Simulation summary

Formula	Space group	Functional	Magnetic moment [μB per atom]
SnTa₂O₆	C2/c, #15	HSE	0.00
TaRuAs	F-43m	r²SCAN	0.00
WPt3	P-3m1	GGA-PBEsol	0.00
Al₄GeO₈	C2/m, #12	HSE	0.00